formula	case	theory	Cd-Te distance (bond to the leaving group) [Å]	magnitude of the imaginary frequency [cm-1]
first transition state in the aqueous oxidation of the Cd-Te bond of Cd(OH)(H2O)2-TeH (a cluster model of CdTe) by H2O2	3 further explicit waters, etchant at 1 mol/L, multistep oxidation; at this point: Te-O forms, O-O breaks and H transfer	B3LYP-D4/C-PCM	2.739	478